First-principles data

1. Si–N bond cleavage by F⁻ in the silicon nitride cluster model Si(OH)3-NHSiH3 in aqueous solution, 3 extra explicit H2O, [etchant] = 1 M, associative pathway: LC-ωPBE-D3(BJ)/SMD//B3LYP-D4 (remark: this method missed its lab check; in ωB97M-V/SMD it lies below a neighboring minimum, so is no barrier from that side) relative Gibbs energy of the third transition state (hydrogen transfer, 25 °C, separated reactants = 0) 63.7 kJ mol⁻¹
2. gas-phase reaction RuCpI(CO)2 → RuI(CO)2 + Cp: a collision-limit estimate on ωB97M(2)//PBE0-D3(BJ) (remark: not checked against measurements; far from the other functionals) log10 k∞ (s⁻¹), upper bound, 200 °C -25.1, log10 k∞ (s⁻¹), upper bound, 300 °C -17.0, log10 k∞ (s⁻¹), upper bound, 400 °C -11.3
3. Si3N4(0001) (β phase, NH2: 6.0 nm⁻², NH: 6.0 nm⁻²), Al atom (bonded to 3 N, and to N of the surface) of intact adsorbed Al(NMe2)3, surface concentration Γ = 0.67 nm⁻²: r²SCAN ΔSCF on r²SCAN+rVV10 geometries (remark: not checked against measurements) core-level Al 2p3/2 binding-energy shift (relative to Al bonded to 3 N in gaseous Al(NMe2)3) -2.04 eV, initial-state part of the Al 2p3/2 shift (relative to Al bonded to 3 N in gaseous Al(NMe2)3) -1.17 eV, final-state (screening) part of the Al 2p3/2 shift (relative to Al bonded to 3 N in gaseous Al(NMe2)3) -0.87 eV
4. Ca-substituted ZnO in the zinc blende structure, with a Ca cation site fraction of 50%, 0 GPa, Zn24Ca24O48 quasirandom supercell, single configuration: DFT-PBEsol (remark: the same calculation in HSE06 missed its lab check) calculated Eg (counting any defect levels) 1.94 eV